DFT results

With r²SCAN+rVV10, we obtain for C₆H₇AgN₂O₂S in P2₁/c a mean Bader basin volume (Ag) of 21.4 Å³, a mean Bader basin volume (C) of 9.8 Å³, a mean Bader basin volume (O) of 17.9 Å³, a mean Bader basin volume (N) of 12.8 Å³, a mean Bader basin volume (H) of 6.0 Å³ and a mean Bader basin volume (S) of 5.5 Å³. Calculations on thulium(III) formate in R3m with r2SCAN yield a mean Bader basin volume (Tm) of 12.2 Å³, a mean Bader basin volume (H) of 4.0 Å³, a mean Bader basin volume (C) of 5.6 Å³ and a mean Bader basin volume (O) of 12.9 Å³. Calculations on Ag3Bi7S12 in C2/m with r2SCAN yield a mean Bader basin volume (Ag) of 20.0 Å³, a mean Bader basin volume (Bi) of 22.6 Å³ and a mean Bader basin volume (S) of 26.8 Å³. With r2SCAN, we obtain for Sr₂CaPd₆Pt₃ in R3̄m a mean Bader basin volume (Sr) of 17.2 Å³, a mean Bader basin volume (Ca) of 13.8 Å³, a mean Bader basin volume (Pd) of 19.2 Å³ and a mean Bader basin volume (Pt) of 21.6 Å³. Calculations on Sr₂SeBr₂F in Ibam with r²SCAN+rVV10 yield a mean Bader basin volume (Sr) of 18.1 Å³, a mean Bader basin volume (Se) of 36.0 Å³, a mean Bader basin volume (Br) of 36.4 Å³ and a mean Bader basin volume (F) of 14.3 Å³. With r²SCAN+rVV10, we obtain for PbSb₄S₇ in P2₁/m a mean Bader basin volume (Pb) of 24.0 Å³, a mean Bader basin volume (Sb) of 22.1 Å³ and a mean Bader basin volume (S) of 26.9 Å³. With r2SCAN, we obtain for CaYPd₅P₂ in P4/mmm a mean Bader basin volume (Ca) of 11.7 Å³, a mean Bader basin volume (Y) of 14.4 Å³, a mean Bader basin volume (Pd) of 18.6 Å³ and a mean Bader basin volume (P) of 15.5 Å³. Calculations on C13H18ClNO2 in P-1 with r²SCAN+rVV10 yield a mean Bader basin volume (C) of 9.5 Å³, a mean Bader basin volume (H) of 5.6 Å³, a mean Bader basin volume (O) of 17.4 Å³, a mean Bader basin volume (N) of 13.3 Å³ and a mean Bader basin volume (Cl) of 29.4 Å³. With r²SCAN+U+rVV10, we obtain for KTlCoCl₄ in P2₁/m a mean Bader basin volume (K) of 21.7 Å³, a mean Bader basin volume (Tl) of 29.7 Å³, a mean Bader basin volume (Co) of 12.3 Å³ and a mean Bader basin volume (Cl) of 32.3 Å³. With r²SCAN+U+rVV10, we obtain for RbNaMnCl₄ in P2₁/m a mean Bader basin volume (Rb) of 28.4 Å³, a mean Bader basin volume (Na) of 10.0 Å³, a mean Bader basin volume (Mn) of 13.3 Å³ and a mean Bader basin volume (Cl) of 35.2 Å³. With r²SCAN+rVV10, we obtain for Ca₃Te₂ in R3̄m a mean Bader basin volume (Ca) of 26.3 Å³ and a mean Bader basin volume (Te) of 50.2 Å³. Calculations on C₉H₈N₁₂O₈ in P1̄ with r²SCAN+rVV10 yield a mean Bader basin volume (C) of 8.2 Å³, a mean Bader basin volume (H) of 3.6 Å³, a mean Bader basin volume (O) of 15.9 Å³ and a mean Bader basin volume (N) of 11.6 Å³. Calculations on La₂PtAgZn in P2₁/m with r2SCAN yield a mean Bader basin volume (La) of 24.5 Å³, a mean Bader basin volume (Pt) of 26.9 Å³, a mean Bader basin volume (Ag) of 30.0 Å³ and a mean Bader basin volume (Zn) of 18.6 Å³. With r2SCAN, we obtain for Mg₂Pd₆B in Fm3̄m a mean Bader basin volume (Mg) of 5.7 Å³, a mean Bader basin volume (Pd) of 18.9 Å³ and a mean Bader basin volume (B) of 5.7 Å³. With r2SCAN, we obtain for NaSn₄(PO₄)₃ in R3c a mean Bader basin volume (Na) of 9.2 Å³, a mean Bader basin volume (Sn) of 26.3 Å³, a mean Bader basin volume (P) of 2.8 Å³ and a mean Bader basin volume (O) of 16.8 Å³. With r2SCAN, we obtain for RbNaPtF₆ in P312 a mean Bader basin volume (Rb) of 27.2 Å³, a mean Bader basin volume (Na) of 8.4 Å³, a mean Bader basin volume (Pt) of 12.4 Å³ and a mean Bader basin volume (F) of 16.8 Å³.